When Mg_Si-O_i in 4H-carborundum (space group #186) (4H polytype, charge -1, spin 1/2, on the quasi-cubic site of Si, about Cs symmetry, nucleus: Si with 1 O at 1.63 Å and 3 C at 1.84 to 1.85 Å, 2.63 Å from the atom with the most spin) is calculated with PBEsol on HSE06 geometries (remark: the isotropic part lacks core polarization), the ²⁹Si a_iso is -61.0 MHz and the ²⁹Si dipolar hyperfine coupling T (A∥ = a_iso + 2T) is -3.98 MHz. When As on Si's site next to S on Si's site in diamond cubic Si (space group Fd-3m) (charge 0, spin 1/2, about Cs symmetry, nucleus: Si with 4 Si at 2.36 to 2.37 Å, 5.87 Å from the atom with the most spin, mean of 2 alike) is calculated with DFT-HSE06 (remark: the cell is far too small for this state; the isotropic part lacks core polarization), the ²⁹Si a_iso is -21.6 MHz and the ²⁹Si dipolar hyperfine coupling T (A∥ = a_iso + 2T) is -0.57 MHz.